DFT results

Q: What does RPBE//r2SCAN+rVV10 give for the reaction O-GaEt2* + H2 → O-GaHEt* + C2H6 (co-reactant's ligand exchange; following O-H* + GaEt3 → O-GaEt2* + C2H6; the grafted Ga is bonded to one O and one OH of the surface) on α-cristobalite SiO2(101) surface with 4.9 single silanol groups/nm² (slab area 1.63 nm² per cell) (remark: not checked against measurements)?
A: The adsorption energy before reaction (negative if bound) is 0.04 eV, the reaction energy (from the separated reactants to the separated products) is -0.77 eV, the reaction energy (from the separated reactants to the adsorbed products, before desorption) is -0.57 eV and the desorption energy of the gaseous product is -0.21 eV.